DFT results

formula; symmetry; theory; enthalpy of formation [eV atom⁻¹]
Nb3Ti2B6; Cmmm; r²SCAN; -0.9
AlZr2N MAX phase; -; GGA-PBEsol; -1.2